| crystal | space group | method | remark | result |
|---|---|---|---|---|
| La$_{2}$Cu$_{2}$O$_{5}$ | Pbam | r2SCAN+U | - | maximum atomic magnetic moment μ$_{max}$ 0.64 μ_B; saturation magnetization 0.00 T |
| Ca$_{2}$Ni$_{15}$Sb$_{2}$ | R$\bar{3}$m | DFT-r2SCAN | - | maximum atomic magnetic moment μ$_{max}$ 0.65 μ_B; saturation magnetization 0.33 T; modulus of the electron spin polarization P(E$_{F}$) 57 %; energetic preference for ferromagnetism over the lowest-lying alternative ordering 30 meV per magnetic atom |
| MnFe$_{2}$TcO$_{6}$ | R3 | r2SCAN+U | - | maximum atomic magnetic moment μ$_{max}$ 4.04 μ_B; saturation magnetization 0.22 T; energetic preference for ferromagnetism over the lowest-lying alternative ordering -244.9 meV per magnetic atom |
| LiNi$_{6}$O$_{7}$ | R$\bar{3}$ | DFT-r2SCAN | - | maximum atomic magnetic moment μ$_{max}$ 1.51 μ_B; saturation magnetization 0.00 T; modulus of the electron spin polarization P(E$_{F}$) 0.00 %; energetic preference for ferromagnetism over the lowest-lying alternative ordering -68 meV per magnetic atom |
| PbBO$_{3}$ | R$\bar{3}$c | DFT-r2SCAN | the magnetic order is undecided | maximum atomic magnetic moment μ$_{max}$ 0.04 μ_B; saturation magnetization 0.03 T; modulus of the electron spin polarization P(E$_{F}$) 18 %; energetic preference for ferromagnetism over the lowest-lying alternative ordering 0.0 meV per magnetic atom |
| Fe$_{8}$OsAl$_{6}$Si$_{9}$ | P$\bar{1}$ | DFT-r2SCAN | - | maximum atomic magnetic moment μ$_{max}$ 0.48 μ_B; saturation magnetization 0.00 T |
| Fe$_{2}$TaO$_{5}$ | P$\bar{1}$ | r2SCAN+U | - | maximum atomic magnetic moment μ$_{max}$ 3.83 μ_B; saturation magnetization 0.00 T; energetic preference for ferromagnetism over the lowest-lying alternative ordering -65 meV per magnetic atom |
| MnCu7 | C2/m | DFT-r2SCAN | the magnetic order is undecided | maximum atomic magnetic moment μ$_{max}$ 3.83 μ_B; saturation magnetization 0.50 T; modulus of the electron spin polarization P(E$_{F}$) 9 %; energetic preference for ferromagnetism over the lowest-lying alternative ordering 4 meV per magnetic atom |
| CsV$_{4}$S$_{8}$ | C2 | DFT-r2SCAN | - | maximum atomic magnetic moment μ$_{max}$ 1.33 μ_B; saturation magnetization 0.00 T |
| Mn2PtO6 | Pnnm | r2SCAN+U | - | maximum atomic magnetic moment μ$_{max}$ 2.54 μ_B; saturation magnetization 0.00 T; energetic preference for ferromagnetism over the lowest-lying alternative ordering -25 meV per magnetic atom |
| Li$_{3}$NiIr$_{5}$Zn | P1 | DFT-r2SCAN | the magnetic order is undecided | maximum atomic magnetic moment μ$_{max}$ 0.54 μ_B; saturation magnetization 0.06 T; modulus of the electron spin polarization P(E$_{F}$) 8 %; energetic preference for ferromagnetism over the lowest-lying alternative ordering 2 meV per magnetic atom |
| V$_{5}$Ge$_{3}$ | P6$_{3}$/mcm | DFT-r2SCAN | - | maximum atomic magnetic moment μ$_{max}$ 1.47 μ_B; saturation magnetization 0.17 T; modulus of the electron spin polarization P(E$_{F}$) 20 % |